DFT results

compound, space group, functional, V/N [Å³/atom]
In5Ge, Cmmm, r2SCAN, 25.0
cubic Mn-Co-Al compound Mn₂CoAl, No. 216, r²SCAN+rVV10, 12.8